## BiF3(010) with a cubic NbN(100) overlayer
r²SCAN+rVV10 results
closest atomic contact across the interface: 2.11 Å
interface dipole Δ: -1.15 eV

## Ca2Nb2O7(110) with a cubic La(110) overlayer
r²SCAN+rVV10 results
closest atomic contact across the interface: 2.14 Å
interface dipole Δ: -0.36 eV

## tetragonal HfO2(001) with a FePt(100) overlayer
r²SCAN+rVV10 results
closest atomic contact across the interface: 1.98 Å
interface dipole Δ: -0.59 eV

## R32 Ni3Se2(10-11) on R3m BaTiO3(11-20)
r²SCAN+rVV10 results
closest atomic contact across the interface: 1.90 Å
interface dipole Δ: 0.83 eV